## Sn₄GeSe₁₀ in P3̄m1, No. 164, substitutional lead on the tin site (PbSn) (site 2 of 2), 1-in-12 replacement
rVV10 results
remark: doubtful: it relaxed to a cell whose proportions differ from the given one's by over 8%
mean density of states in a window of roughly ±0.4 eV centred on EF: 0.349 states/eV per atom

## AlGaIn₂P₄ in I4̄2m, No. 121, substitutional mercury on the aluminum site (HgAl), 1-in-4 replacement
HSE06 results
calculated largest spacing between adjacent energy levels near the Fermi level: 1.814 eV
calculated energy separation between the highest filled and lowest empty states: 0.000 eV
measured: undoped Al0.25Ga0.25In0.5P (alloy, F-43m): band gap 2.25 eV (disordered alloy, at direct-indirect crossover composition)

## L12 AgPt₃, (3 1 1) surface, 7.1 Å slab
optB88-vdW results
work function φ: 5.25 eV

## NbTi3O8 in C2/m
r2SCAN results
lattice parameter a: 9.320 Å
lattice parameter b: 5.960 Å
c-axis lattice parameter: 4.660 Å

## VCrFeSi in F-43m, neutral V-on-Fe antisite, 32-atom cell, from the pure elements
PBEsol results
ΔEf: 0.31 eV

## Pb₆S₃Se₂Te in P3̄m1, No. 164, neutral vacant selenium site (VSe), 36-atom supercell, referenced to the pure elements
HSE06 results
ΔEf: 2.33 eV

## TaZrTiSe₆, substitutional cadmium on the titanium site (CdTi) in a sheet, 1-in-4 replacement
r2SCAN results
lattice parameter a: 6.370 Å
thickness between the outermost atoms: 3.253 Å
mean dopant–neighbour distance over the 6 closest atoms: 2.798 Å
per-atom area change ΔA/A0: 2.782 %

## P₂S₃ in Pmn2₁, No. 31, atomically thin sheet, 2-layer-thick film
HSE06+D3 results
calculated VBM–CBM gap: 3.47 eV

## Y2CuGe6 in Amm2, (010) surface, 4.0 Å film
PET-OMAD-S (machine-learned potential) results
surface formation energy: 0.99 J/m^2

## AlAg₅ in Cmmm, No. 65
r2SCAN+D4 results
formation enthalpy: -0.02 eV/atom

## SrMgZn2F8 in Cmmm, (010) surface, 10.6 Å film
r2SCAN results
electron affinity χ: 2.62 eV

## Cd4HgSTe4 in R3m
PBEsol results
shear modulus (VRH average): 14.18 GPa
VRH-averaged elastic modulus E: 38.39 GPa
C11: 66.11 GPa
C12: 33.70 GPa
C13: 30.32 GPa
C33: 72.07 GPa

## Zn₄Mg₆Ba in P6̄m2, No. 187, neutral magnesium-on-zinc antisite defect (MgZn) (8-fold site), 33 atoms per supercell
r2SCAN results
average nearest-neighbor outward relaxation at the defect site: 0.116 Å
largest displacement of a host atom: 0.136 Å

## AlGa₄In₃Sb₈ in Cm, No. 8
r2SCAN results
lattice parameter a: 7.715 Å
lattice parameter b: 4.454 Å
c-axis lattice parameter: 29.26 Å

## Pd₉ZrLa₂ in P4/mmm, No. 123, neutral vacant lanthanum site (VLa), 24 atoms per supercell
vdW-DF-cx results
mean density of states in a window of roughly ±0.4 eV centred on EF: 0.497 states/eV per atom

## AgCu2Al4 in R-3m, Zn substituting for Al (next to 12 Al), 1 in 16
r2SCAN+SOC results
mean density of states in a window of roughly ±0.4 eV centred on EF: 0.259 states/eV per atom

## Ga₃Pb₃Ge₂SbO₁₄ in P321, No. 150, substitutional copper on the lead site (CuPb), 1-in-6 replacement
r2SCAN results
calculated largest spacing between adjacent energy levels near the Fermi level: 2.006 eV
calculated energy separation between the highest filled and lowest empty states: 1.258 eV

## AlPt₂Y in R3̄m, No. 166, (112̄0) surface, 8.7 Å slab
HSEsol results
mean density of states in a window of roughly ±0.2 eV centred on EF: 0.462 states/eV per atom

## Ga₄In₂As₃Sb₃ in P31m, No. 157, (101̄0) surface, 12.7 Å slab
PBEsol results
electron affinity χ: 4.05 eV

## NiPtFe₂ in I4/mmm, No. 139, (1 0 0) surface, 7.3 Å slab
r2SCAN results
work function φ: 4.66 eV

## SnIn₂Rh₂, thin film exposing the (101̄0) face, thickness ≈ 8 Å, indices referred to the ordered cell, Pb substituted for the outermost In
HSEsol+SOC results
mean density of states in a window of roughly ±0.2 eV centred on EF: 0.383 states/eV per atom

## VLaN₂ in P3₁21, No. 152, (101̄0) surface, 11.2 Å slab
PBEsol results
work function φ: 3.26 eV

## Cu₅P₂ in Ibam, No. 72, (0 1 0) surface, 11.1 Å slab
PET-OMAD-S (machine-learned potential) results
surface formation energy: 1.03 J/m^2

## Au₃Co₂Ti₃ in P6̄2m, No. 189, (101̄0) surface, 11.8 Å slab
HSEsol results
remark: doubtful: it includes the strain energy of another functional's geometry
surface formation energy: 2.76 J/m^2